crystal & symmetry & method & result \\
\hline
MgTiN2 & I41/amd & r2SCAN meta-GGA & VB1–VB2 splitting 0.00 eV \\
tetragonal CaTaNbIr$_{2}$ & I-4m2 & r2SCAN meta-GGA & absolute value of eQV_zz/h at the tantalum nucleus 1989 MHz; highest ν$_{NQR}$(Ta) 426 MHz; zz component of the Nb electric-field-gradient tensor in its principal axis system 10.1 ×10²¹ V/m²; η of the EFG at Nb 0.00; absolute value of eQV_zz/h at the niobium nucleus 77.9 MHz; highest ν$_{NQR}$(Nb) 13.0 MHz \\
rhombohedral Sr$_{2}$Pd$_{6}$SnP & R-3m & r2SCAN meta-GGA & zz component of the P electric-field-gradient tensor in its principal axis system 2.99 ×10²¹ V/m²; η of the EFG at P 0.00 \\
monoclinic Sc$_{4}$CNS$_{2}$ & P2/m & r2SCAN meta-GGA & wavelength at the reflectance minimum 390 nm; R$_{min}$ at the reflectivity dip 27 % \\
orthorhombic Tl$_{2}$GaBr$_{3}$ & Immm & r2SCAN+rVV10 & m$_{e}$* along a 0.31 mₑ; m$_{e}$*[010] 0.34 mₑ; electron effective mass along c 0.34 mₑ \\
orthorhombic CaPdSn$_{6}$ & Amm2 & r2SCAN meta-GGA & formation energy -0.20 eV per atom \\
orthorhombic BiAuO$_{3}$ & Pbcm & r2SCAN meta-GGA & B$_{0}$ 89 GPa \\
tetragonal Rb$_{2}$KAcF$_{8}$ & I-4m2 & HSE06 hybrid DFT & magnitude of the largest F magnetic moment within atomic spheres 0.27 Bohr magnetons \\
tetragonal Ba$_{2}$SrPd$_{2}$ & P4/mbm & r2SCAN meta-GGA & volume 33.2 Å³ per atom \\
rhombohedral MnSi(BO$_{3}$)$_{2}$ & R-3 & r2SCAN+U & zz component of the Mn electric-field-gradient tensor in its principal axis system -2.56 ×10²¹ V/m²; η of the EFG at Mn 0.00; absolute value of eQV_zz/h at the manganese nucleus 20.4 MHz; highest ν$_{NQR}$(Mn) 6.13 MHz; zz component of the Si electric-field-gradient tensor in its principal axis system 0.065 ×10²¹ V/m²; η of the EFG at Si 0.03 \\
orthorhombic CsRbPtS$_{2}$ & Imm2 & r2SCAN+rVV10 & electron occupation of the 3p subshell per sulfur atom 4.9; S 3p-band center vs. VBM (occupied states) -3.02 eV \\
tetragonal Rb$_{2}$MnSnO$_{4}$ & I-4 & r2SCAN+U & VB1–VB2 splitting in the spin channel of the VBM 0.50 eV \\
trigonal CsScSnBr$_{6}$ & P312 & HSE06 hybrid DFT & calculated minimum direct band gap 3.68 eV; calculated SOC-corrected band gap 3.56 eV; calculated E$_{g}$^dir (with SOC) 3.58 eV \\
tetragonal Hf$_{5}$MoRu$_{4}$ & P4/mmm & r2SCAN meta-GGA & electron occupation of the 5d subshell per hafnium atom 2.9; Hf 5d-band center vs. E$_{F}$ (occupied states) -2.58 eV; electron occupation of the 4d subshell per molybdenum atom 5.4; Mo 4d-band center vs. E$_{F}$ (occupied states) -1.58 eV; electron occupation of the 4d subshell per ruthenium atom 7.4; Ru 4d-band center vs. E$_{F}$ (occupied states) -2.61 eV \\
orthorhombic CaZn$_{10}$Al$_{2}$ & Fmmm & r2SCAN meta-GGA & unscreened Drude ħω_p 5.48 eV; lowest principal unscreened plasma frequency 4.90 eV; lowest plasmon excitation energy 12.47 eV; plasmonic quality factor −ε$_{1}$/ε$_{2}$ at 633 nm 0.56; solar absorptance α$_{s}$ (opaque) 25 %; luminous transmittance of a 10 nm thick film 10 % \\
NaRu(PO4)2 & R-3 & r2SCAN meta-GGA & absolute value of eQV_zz/h at the ruthenium nucleus 21.9 MHz; highest ν$_{NQR}$(Ru) 6.41 MHz; zz component of the P electric-field-gradient tensor in its principal axis system -5.25 ×10²¹ V/m²; η of the EFG at P 0.01 \\